Na<sub>2</sub>BePbP<sub>2</sub> [P3m1], (0001) biaxial strain, ε = -1% / GGA-PBEsol (remark: doubtful: the gap is so narrow that the bands may be crossed or inverted) / computed E<sub>g</sub> (direct): 0.480 eV
Hf<sub>2</sub>Pt<sub>3</sub>SSe<sub>9</sub> [Cm] / HSE06+D3 / computed E<sub>g</sub> (direct): 1.350 eV